DFT results

gas-phase dissociation CuCp(PF3) → CuCp + PF3 by ωB97M-V//ωB97X-D3(BJ) (remark: not checked against measurements) => bond dissociation energy at 0 K 1.72 eV
oxidation of the Ge–Si bond in the SiGe cluster model GeH2(SiH3)-SiH3 by HO2⁻ in water, 2 further explicit waters, etchant at 1 mol/L, multistep oxidation by ωB97M-V/C-PCM//B3LYP-D4 (remark: this method missed its lab check; the change with temperature is unreliable; ωB97M-V's barriers for Ge and SiGe are far above those from measured etch rates) => log10 of the Eyring rate constant per bond (s⁻¹) at 80 °C and 1 M etchant 5.8
β-Si3N4(0001) with 6.0 F and 6.0 NH per nm², etch step (*N)2(*NH)SiF + HCl(g) → (*N)2SiClF···*NH2 (HCl adding across the Si-N back bond (to *NH)), 1.50 nm² cell by RPBE//r2SCAN+rVV10 (remark: not checked against measurements) => initial-state adsorption energy E_ad (negative for binding) 0.07 eV, E_rxn (product minus isolated reactants) 1.40 eV
c-Ge (Fd-3m) at a substitutional Sb doping level of 8.1×10²⁰ cm⁻³ (atomic fraction 1.85%), periodic array of neutral dopants, at the undoped r2SCAN lattice, no spin-orbit coupling, conduction band edge taken at L by LAK on r2SCAN geometries (remark: not checked against measurements; the sampled k-points may miss some valleys) => penetration of the Fermi level into the conduction band 0.390 eV